Computed values

Q: What does DFT (r2SCAN) give for Ba2Bi2Sn (C2/m)?
A: The average distance from Sn to its 3 nearest neighbors is 2.985 angstrom.

Q: What does hybrid DFT (HSE06) give for GePbRb2Se4Sn (Cm)?
A: The average distance from Sn to its 3 nearest neighbors is 2.741 angstrom and the average distance from Ge to its 3 nearest neighbors is 2.580 angstrom.

Q: What does r2SCAN+rVV10 give for B4F4GeO6Sn (Cm)?
A: The average distance from Sn to its 3 nearest neighbors is 2.278 angstrom and the average distance from Ge to its 3 nearest neighbors is 2.064 angstrom.

Task: estimate the rev-vdW-DF2 result for Pb3Se8Sn5 (Cm).
Answer: average distance from Sn to its 3 nearest neighbors 2.810 angstrom and average distance from Pb to its 3 nearest neighbors 2.942 angstrom

Q: What does rev-vdW-DF2 give for Ge5Sn3Te8 (Cm)?
A: The average distance from Sn to its 3 nearest neighbors is 3.017 angstrom and the average distance from Ge to its 3 nearest neighbors is 2.813 angstrom.

Q: What does r2SCAN+rVV10 give for Pb3Se4Sn (C2/m)?
A: The average distance from Sn to its 3 nearest neighbors is 2.707 angstrom.

Task: estimate the DFT-PBEsol result for Ba3PbSn3Zn2 (Cm).
Answer: average distance from Sn to its 3 nearest neighbors 2.783 angstrom and average distance from Pb to its 3 nearest neighbors 2.775 angstrom

Q: What does r2SCAN+rVV10 give for Ge3O4Sn (P1)?
A: The average distance from Sn to its 3 nearest neighbors is 2.166 angstrom.